crystal  space group  case  method  E_f [eV atom⁻¹]  experimental value
orthorhombic HfTaAs  Pnma, No. 62  -  r2SCAN meta-GGA  -0.80  -
triclinic Dy₃₀O₄₃(SO₂)  P1̄, No. 2  spin polarisation off  r2SCAN meta-GGA  -3.80  -
tetragonal LaCdO  P4/nmm, No. 129  -  r2SCAN meta-GGA  -2.16  -
monoclinic Sc₃₁AlO₃₂(O₂)₁₆  Cm, No. 8  -  r2SCAN meta-GGA  -3.11  -
ZnH6C5O4  P2/c  -  r2SCAN+rVV10  -0.70  -
LaMo2SbO9  C2/c  -  r2SCAN meta-GGA  -2.39  -
B2 PtAl  Pm3̄m, No. 221  -  r2SCAN meta-GGA  -0.98  PtAl (P213): formation enthalpy = -47.95 kcal/mol (298 K)
orthorhombic K₂LiAlP₂  Ibam, No. 72  -  HSE06+D3  -0.80  -
Rb2CuF5  Pnma  -  r2SCAN meta-GGA  -2.45  -
wurtzite-derived Zn2SbN3  Cmc21  -  r2SCAN+rVV10  -0.03  -
tetragonal ZrNi₂Si₃  I4/mmm, No. 139  -  r2SCAN meta-GGA  -0.71  -
orthorhombic ThBi₂  Pnma, No. 62  -  r2SCAN meta-GGA  -0.67  -
rhombohedral K₄ZnAs₂  R3̄m, No. 166  -  HSE06+D3  -0.50  -
tetragonal NiBe₃Cd₄Sn₈P₁₆  I4̄, No. 82  -  r2SCAN meta-GGA  -0.18  -
triclinic Ca₅Pb₂SbBr₁₆  P1, No. 1  -  HSEsol  -1.66  -
monoclinic MnTiSe₄  P2/m, No. 10  -  r2SCAN+U+rVV10  -0.81  -